Calculations on CdZn3Se3Te (space group Cm, #8) with HSE yield a theoretical density of 5.372 g/cc, a mean nearest-neighbor separation of 2.535 Å, a lattice constant a of 15.57 Å, a lattice parameter b of 4.163 Å, a unit-cell edge length c of 7.249 Å and a lattice parameter β (conventional cell) of 117.7 °.
Calculations on Mn3CoSn8 (space group P422, #89) with r²SCAN yield a theoretical density of 7.864 g/cc, a mean nearest-neighbor separation of 2.777 Å, a lattice constant a of 6.640 Å, a unit-cell edge length c of 5.620 Å and an average distance from the Mn site to its 10 nearest neighbors of 2.861 Å.
Calculations on MgCd2Zn3Se6 (space group P3m1) with r²SCAN yield a theoretical density of 5.024 g/cc, a mean nearest-neighbor separation of 2.500 Å, a lattice constant a of 4.136 Å, a unit-cell edge length c of 20.50 Å and an average distance from the Se site to its 4 nearest neighbors of 2.545 Å.
With r²SCAN, we obtain for YHfRuAg (space group P4mm, #99) a theoretical density of 9.875 g/cc, a mean nearest-neighbor separation of 2.866 Å, a lattice constant a of 3.317 Å, a unit-cell edge length c of 7.279 Å and an average distance from the Hf site to its 13 nearest neighbors of 3.029 Å.
Calculations on ordered CdGa0.5Al0.5 (space group C2/m, #12) with r²SCAN yield a theoretical density of 6.768 g/cc, a mean nearest-neighbor separation of 2.899 Å, a lattice constant a of 10.74 Å, a lattice parameter b of 2.981 Å, a unit-cell edge length c of 4.975 Å and a lattice parameter β (conventional cell) of 97.81 °.
Calculations on Hf2RuN3 (space group I4/mmm) with GGA-PBEsol yield a theoretical density of 12.60 g/cc, a mean nearest-neighbor separation of 2.137 Å, a lattice constant a of 3.152 Å, a unit-cell edge length c of 13.27 Å and an average distance from the Ru site to its 6 nearest neighbors of 2.228 Å.
With r²SCAN, we obtain for zinc-blende Sn0.5Ge0.5 a theoretical density of 5.519 g/cc, a mean nearest-neighbor separation of 2.654 Å, a mean interatomic distance between germanium and its 4 nearest neighbouring atoms of 2.654 Å and a mean interatomic distance between tin and its 4 nearest neighbouring atoms of 2.654 Å.
With r²SCAN, we obtain for Cs3RbCl4 (space group Cmmm) a theoretical density of 3.146 g/cc, a mean nearest-neighbor separation of 3.420 Å, a lattice constant a of 9.789 Å, a lattice parameter b of 13.83 Å, a unit-cell edge length c of 4.883 Å and an average distance from the Cl site to its 6 nearest neighbors of 3.458 Å.
Calculations on Zn3Hg3SeTe5 (space group Pmm2) with r²SCAN yield a theoretical density of 6.798 g/cc, a mean nearest-neighbor separation of 2.681 Å, a lattice constant a of 4.417 Å, a lattice parameter b of 4.432 Å, a unit-cell edge length c of 18.90 Å and an average distance from the Zn site to its 4 nearest neighbors of 2.638 Å.
Calculations on C3Si4Ge7 (space group R3m) with r²SCAN yield a theoretical density of 4.514 g/cc, a mean nearest-neighbor separation of 2.151 Å, a lattice constant a of 3.641 Å, a unit-cell edge length c of 63.12 Å and an average distance from the C site to its 4 nearest neighbors of 2.138 Å.
With r²SCAN, we obtain for Ti2AlSb3 (space group P-4m2, #115) a theoretical density of 6.632 g/cc, a mean nearest-neighbor separation of 2.827 Å, a lattice constant a of 3.826 Å, a unit-cell edge length c of 8.348 Å and an average distance from the Ti site to its 9 nearest neighbors of 2.902 Å.
Calculations on MgLu3O (space group Pm-3m, #221) with GGA-PBEsol yield a theoretical density of 9.339 g/cc, a mean nearest-neighbor separation of 2.517 Å, a lattice constant a of 4.649 Å and an average distance from the Lu site to its 2 nearest neighbors of 2.325 Å.